Calculated properties

## P_Si–H complex near the Si(001)/SiO2 interface, 2.7 Å deep in Si, measured from interface 1
DFT (r2SCAN) results
remark: one site in one model; includes a wider rearrangement of the stack; not checked against measurements
binding energy E_b referenced to an isolated H atom, positive for a bound state, with the defect charge unchanged at 0: 3.03 eV
E_b vs. free H atom (E_F = E_V of Si, positive if bound): 2.69 eV
binding energy E_b with respect to a free H atom (E_F at Si mid-gap, E_b > 0 if bound): 3.03 eV
H detachment energy to a free atom (electron chemical potential at the Si conduction band bottom, positive if bound): 3.03 eV

## •N≡Ga3 dangling bond with an added H, near the interface of Si3N4 on polar-face GaN, Si3N4/GaN interface 2, nitrogen-polar (000-1) orientation of the GaN, 1.0 Å into the GaN
hybrid DFT (HSE06) results
remark: one site in one model; a nearby site is lower; a lower state of another sort isn't counted; a lower structure may be missing; a form with H as a separate proton is probably lower; not checked against measurements
binding energy E_b referenced to an isolated H atom, positive for a bound state, with the defect charge unchanged at 0: 4.28 eV

## nitrogen-vacancy–hydrogen complex near the interface of Al2SiO5-capped GaN(0001), Al2SiO5/GaN interface 2, nitrogen-polar (000-1) orientation of the GaN, 0.8 Å into the GaN
HISS results
remark: one site in one model; its depth differs with its charge; not checked against measurements
binding energy E_b referenced to an isolated H atom, positive for a bound state, with the defect charge unchanged at -1: 2.85 eV
binding energy E_b referenced to an isolated H atom, positive for a bound state, with the defect charge unchanged at -2: 2.89 eV

## Si on Ga's site with added H near the interface of pseudomorphic Al0.25Ga0.75N on GaN(0001), 4.2 Å into the Al0.25Ga0.75N from interface 1, the Ga face, (0001), of GaN against Al0.25Ga0.75N
HISS results
remark: one site in one model; the passivant doesn't stay bonded at the defect; its depth differs with its charge; not checked against measurements
binding energy (BE) relative to gas-phase atomic H (E_F − E_VBM = 0 in GaN, positive means bound): 3.28 eV
binding energy relative to an isolated H atom with the Fermi level at midgap of GaN (positive = bound): 1.25 eV